Simulation summary

PdNiGeSi (#6), +0.8% uniaxial strain parallel to [100] | r²SCAN | density of states within about 0.2 eV of the Fermi energy 0.292 states/eV per atom
LaYP2 (#123) | GGA-PBEsol | density of states within about 0.2 eV of the Fermi energy 0.106 states/eV per atom
L12 Au3Ag (#221) | r²SCAN (remark: doubtful) | density of states within about 0.2 eV of the Fermi energy 0.260 states/eV per atom | ⟨v_F⟩ 10.71 10⁵ m/s
HfZrW2P4 (#25), biaxial ε_∥ = -2.25%, (010) plane | GGA-PBE (remark: doubtful) | density of states within about 0.2 eV of the Fermi energy 0.130 states/eV per atom
BaYAs (#139), biaxial ε_∥ = +2%, (110) plane | AM05 | density of states within about 0.2 eV of the Fermi energy 1.010 states/eV per atom | E_strained − E_unstrained 9.567 meV/atom | average in-plane normal stress (+ tensile, − compressive) 2.632 GPa
PdPtGe (#38) | GGA-PBE | density of states within about 0.2 eV of the Fermi energy 0.240 states/eV per atom
TaAsCl (#160), at a pressure of 2 GPa | GGA-PBEsol | density of states within about 0.2 eV of the Fermi energy 0.470 states/eV per atom
ZnCo2Ge (Fm-3m) | r²SCAN | density of states within about 0.2 eV of the Fermi energy 0.500 states/eV per atom | ⟨v_F⟩ 5.006 10⁵ m/s | spin polarization ratio near the Fermi energy 29.91 % | largest single-site spin moment (m_max) 0.553 μB